Simulation summary

crystal; system; theory; remark; ¹⁷O C_Q [MHz]
amorphous gallium zinc oxide with an atomic Ga:Zn ratio of 1:2; "O atom (bonded to 4 Zn; 3.36 Å from the defect) at interstitial H (charge -1; as a hydroxyl; nearest metals Zn at 2.2 Å, Zn at 2.4 Å, Zn at 2.4 Å, Zn at 2.4 Å and Zn at 2.7 Å)"; LAK on r2SCAN geometries; "such values missed their lab check; a learned potential made the glass; metals trap two of the electrons, and in HSE06 such forms are almost never as stable as charge +1; includes a lasting rearrangement of the glass"; -1.80